Simulation summary

Formula & Symmetry & Case & Theory & Remark & Result \\
\hline
orthorhombic Al₅PAs₃Sb & C222, no. 21 & C2 atomic arrangement with 40% mixed pairs & PBEsol+D3(BJ) & doubtful: a label or description may not fit the structure that was computed & E − E(Imm2 order, 20% unlike pairs) 1.451 meV/atom \\
tetragonal Zn₇CuO₈ & P4/mmm, no. 123 & - & r2SCAN meta-GGA & doubtful: two programs disagree under PBEsol & highest spin magnetic moment among all atomic sites 0.646 μB \\
rhombohedral TiReS₃Se & R3m, no. 160 & - & r2SCAN+D3(BJ) & - & mean atomic volume 18.6 Å3/atom \\
tetragonal Sc₂CoIn & P4/mmm, no. 123 & - & DFT-LDA & doubtful & bulk elastic modulus 99 GPa \\
monoclinic W₃Se₄STe & Cm, no. 8 & under 1 GPa pressure & r2SCAN+D3(BJ) & - & mean atomic volume 20.5 Å3/atom \\
tetragonal Ba₂GaAgO₄ & P4/mmm, no. 123 & - & SevenNet-0 (machine-learned potential) & - & bulk elastic modulus 70 GPa \\
monoclinic MgCdPbSnTe₄ & P2/m, no. 10 & constrained to the MgZnPbSnTe₄ lattice & r2SCAN meta-GGA & - & ⟨dNN⟩ 3.033 Å; average Cd-site bond length (6 nearest neighbors) 2.995 Å \\
monoclinic LiCdCl₃ & C2/m, no. 12 & - & optB88-vdW & - & formation energy -1.57 eV atom⁻¹ \\